Calculated properties

compound; space group; system; theory; drop in kink creation energy on geometry optimisation [meV]; total coordination deficit per kink relative to the straight step (r_cut = 3.32 Å)
Pt; Fm-3m; kink in the B step (close-packed, with a triangular microfacet) on the (111) surface, unreconstructed, from the vicinal (9 11 5) surface with kinks 6.9 Å apart and terraces 8.0 Å wide; GGA-PBEsol; -13; 1